First-principles data

[r²SCAN] VPa4S5 (R-3m): formation energy = -1.60 eV per atom
[r²SCAN] Al2OC2N4 (P63/mmc): net spin moment = 0.00 μB per atom
[r2SCAN+U] CrYbO3 orthochromite: mean atomic volume = 10.7 A^3/atom
[r2SCAN+U] MnBaLiO3 (C2/m): mean atomic volume = 13.3 A^3/atom
[r2SCAN+U] ReCrNa2O6 (P21/c): largest site-resolved magnetic moment = 2.25 μB, μ_0M_s = 0.00 T, energetic preference for ferromagnetism over the lowest-lying alternative ordering = -68.7 meV per magnetic atom
[r²SCAN] VSiO3 (R-3): formation energy = -2.63 eV per atom
[r²SCAN] MnCsTe2 (I-4m2): mass density = 4.84 g/cm^3, ΔE vs. competing phases = 156 meV atom⁻¹, cohesive energy = 2.88 eV per atom, electronic DOS g(EF) = 0.40 per eV per atom
[r2SCAN+U] Fe2MnLi3F12 (Imm2): current spin polarization along the optimal direction = 0.0 %, max. AM spin splitting = 0.00 eV, mean altermagnetic spin-splitting energy ⟨ΔE⟩ = 0.000 eV
[r2SCAN+rVV10] cubic antiperovskite BiSr3N: formation energy = -1.11 eV per atom
[HSEsol] ScKP2S7 (C2): net spin moment = 0.00 μB per atom
[r²SCAN] In3Au2Lu3Li (P-62m): shear modulus = 38 GPa, Young modulus = 98 GPa
[r2SCAN+D4] As4O4F12 (C222): mass density = 3.53 g/cm^3, ΔE vs. competing phases = -11 meV atom⁻¹
[r2SCAN linear response, mean field] CsMo2F7 (P4/mmm): T_N^MFA (linear response) = 437 K
[r²SCAN] BN (P63/mmc): mass density = 2.21 g/cm^3, ΔE vs. competing phases = -1241 meV atom⁻¹, cohesive energy = 6.87 eV per atom [observed: density = 2.25 g/cm³ (graphite-like, crystal specific gravity), cohesive energy = 6.6 eV per atom (hexagonal)]
[PBE] PtCo7 (P-6m2): formation energy = -0.03 eV per atom
[r²SCAN] AlGaCo4Mn2 (P4/mmm): mass density = 8.06 g/cm^3, ΔE vs. competing phases = 5 meV atom⁻¹, cohesive energy = 4.26 eV per atom, electronic DOS g(EF) = 0.52 per eV per atom